Calculations on BeZnGe2As2P2 [C2] with HSE (remark: doubtful: it includes the strain energy of another functional's geometry) yield an energy relative to the composition-weighted average of ZnGeAsP and BeGeAsP in their I212121 forms of 11.32 meV per atom.